| Crystal | Case | Functional | Remark | Marcus capture barrier (electron capture at charge +1) [eV] | Classical capture barrier from the configuration-coordinate curves (hole capture at charge 0) [eV] | Marcus capture barrier (hole capture at charge 0) [eV] |
|---|---|---|---|---|---|---|
| GaAs | As_Ga-V_Ga complex, net spin moment: 2 μB for charge +1, 1 μB for charge 0 | HSE06 | the same atoms are lower as another defect; the spin is unsure; the carrier changes its orbital on the way; from an extrapolated curve; such barriers missed their lab check, and real ones can be far lower | 2.10 | 0.00 | 0.00 |